Simulation summary

## rhodochrosite (MnCO₃)
PBE0 results
remark: not the ground state
maximum local spin moment: 4.623 Bohr magnetons
expt.: ordered moment = 5 μB (calcite, for Mn)

## Co₂₃B₃C₃ [R3m]
DFT (PBE) results
maximum local spin moment: 2.000 Bohr magnetons

## cesium copper vanadium fluoride (Cs₂Cu₃VF₁₂) [C2/m]
PBE+U results
maximum local spin moment: 0.990 Bohr magnetons

## molybdenum vanadium sulfide (MoVS₄) [P6̄m2]
HSEsol results
maximum local spin moment: 1.115 Bohr magnetons

## intermetallic Fe₃Pt₂Ni₅ [C2/m], +3% isotropic strain within the (001) plane
DFT (PBE) results
maximum local spin moment: 2.880 Bohr magnetons
average in-plane normal stress (+ tensile, − compressive): 5.379 GPa

## Mn₃O₂F₄ [P4₂/mnm]
PBE+U results
maximum local spin moment: 4.620 Bohr magnetons

## hafnium cobalt carbide (HfCo₃C₄) [P6₃/m]
DFT (PBE) results
maximum local spin moment: 0.000 Bohr magnetons

## Li3Ni2O2F3 [I4/mmm]
PBE+U results
maximum local spin moment: 1.750 Bohr magnetons

## CoZnTe2 [P-4m2], +3% biaxial strain in the (001) plane
BLYP results
maximum local spin moment: 1.839 Bohr magnetons

## iron cadmium antimonide (Fe₆CdSb₄) [P6̄m2]
DFT (PBE) results
maximum local spin moment: 2.380 Bohr magnetons

## scandium bismuth iron oxide (Sc₂BiFeO₆) [Cm]
DFT (PBE) results
maximum local spin moment: 4.303 Bohr magnetons

## cobalt nickel fluoride (CoNiF₄) [Cmmm], +3.6% shear deformation between [001] and [010]
DFT (PBE) results
maximum local spin moment: 2.622 Bohr magnetons
strain energy: -29.13 meV atom⁻¹
shearing stress: 1.282 GPa

## Y3NiAlS7 [P63], -1% biaxial strain in the (0001) plane
DFT (PBE) results
remark: not the ground state; doubtful
maximum local spin moment: 0.142 Bohr magnetons

## colquiriite-type LiCaCrF₆
DFT (PBEsol) results
maximum local spin moment: 2.353 Bohr magnetons

## Fe3Al2O6 [Pnnm]
DFT (r2SCAN) results
maximum local spin moment: 3.630 Bohr magnetons

## lithium cadmium vanadium oxide (Li₂CdV₂O₇) [I4/mmm]
PBE+U results
maximum local spin moment: 0.000 Bohr magnetons